F_O defect in amorphous InGaZnO₄ with a low mass density of 5.24 g cm⁻³, on a host O site, original nearest neighbours Zn (1.99 Å), Zn (2.00 Å), In (2.05 Å) and In (2.16 Å) | DFT-HSE06 (remark: a learned potential made the glass; not checked against measurements; one site in one model; includes a lasting rearrangement of the glass) | Fermi level, counted upwards from the conduction band minimum, at which the ion takes two electrons and parts into a neutral O vacancy and a distant ion (charge +1): 0.63 eV
Cl on O's site in amorphous In-Ga-Zn oxide (In:Ga:Zn = 3:1:1), at an O site originally bonded to Ga at 1.87 Å, In at 2.18 Å, In at 2.25 Å, In at 2.30 Å | DD-PBE0 (remark: a learned potential made the glass; not checked against measurements; one site in one model) | Fermi level, counted upwards from the conduction band minimum, at which the ion takes two electrons and parts into a neutral O vacancy and a distant ion (charge +1): 0.09 eV
F on O's site in amorphous In-Ga oxide (In:Ga = 3:1), at an O site originally bonded to In at 2.14 Å, In at 2.19 Å, In at 2.28 Å | HSE06 (relaxed in HSE06) (remark: a learned potential made the glass; not checked against measurements; one site in one model) | Fermi level, counted upwards from the conduction band minimum, at which the ion takes two electrons and parts into a neutral O vacancy and a distant ion (charge +1): 0.93 eV
one Cl atom replacing one O atom in amorphous In-Ga-Zn oxide (In:Ga:Zn atomic ratio 2:1:2), site-averaged | DFT-HSE06 (remark: a learned potential made the glass; not checked against measurements; some of the neutral vacancies are shallow in r2SCAN, and may ionise in a larger cell) | Fermi level, counted upwards from the conduction band minimum, at which the ion takes two electrons and parts into a neutral O vacancy and a distant ion (charge +1): 0.54 eV